DFT results

compound; symmetry; method; remark; K/G; vl [km/s]; S-wave velocity VS [km/s]; average acoustic velocity [km/s]; Debye temperature θD [K]; minimum lattice thermal conductivity [W/m-K]
Y₅Co₂Bi; I4/mcm; r2SCAN; metallic, and in good metals electrons carry most of the heat; 2.25; 3.76; 1.98; 2.22; 225; 0.50